Computed values

crystal; case; theory; remark; reactive adsorption energy from the gas (negative if exothermic) [eV]
TiCl4/Ge(111)-(2×2) adatom/rest-atom reconstruction (bare); coverage 0.60 per nm², reacted: split into TiCl3 (on Ge) and Cl (on Ge), 1 Ti-Cl bond opened; HSE06-D3//r²SCAN+rVV10; "the same calculation in r2SCAN+rVV10 missed its lab check; other products may be lower"; -1.45
O3 adsorbed on a freestanding MoS2 monolayer with one S vacancy per 16 top-layer S sites; coverage 0.72 per nm², reacted: split into O (on Mo) and O2 (unbound), 1 O-O bond opened; r²SCAN+rVV10; "not checked against measurements; other products may be lower"; -6.31
acetylacetone (enol) adsorbed on fluorinated bixbyite Y2O3(111), with 3.1 bridging F per nm²; coverage 0.52 per nm², reacted: split into C5H7O2 (on Y) and H (on O), 1 O-H bond opened; rev-vdW-DF2//r²SCAN+rVV10; "not checked against measurements; other products may be lower"; -2.32
atomic S adsorbed on β-Si3N4(0001) with 6.0 NH2 and 6.0 NH per nm²; coverage 0.67 per nm², reacted: NSH2 (with NH2 from the surface, on Si); HSE06-D3//r²SCAN+rVV10; "not checked against measurements; other products may be lower"; -2.16
HF/MgO(100), clean surface; coverage 0.71 per nm², reacted: split into F (on Mg) and H (on O), 1 F-H bond opened; r²SCAN+rVV10; not checked against measurements; -1.14
Br2 adsorbed on Si(100)-(2×1), with one H on each dimer atom; coverage 0.85 per nm², reacted: split into 2 × Br (on Si), 1 Br-Br bond opened; RPBE-D3//r²SCAN+rVV10; "not checked against measurements; other products may be lower"; -2.67
trisilylamine adsorbed on bare Mo(110); coverage 0.89 per nm², reacted: split into Si3NH7 (on Mo) and 2 × H (on Mo), 2 Si-H bonds opened; r²SCAN+rVV10; "this method missed its lab check; other products may be lower"; -6.70
F2/m-ZrO2(-111) (clean surface); coverage 0.75 per nm², reacted: split into 2 × F (on Zr), 1 F-F bond opened; rev-vdW-DF2//r²SCAN+rVV10; not checked against measurements; -4.08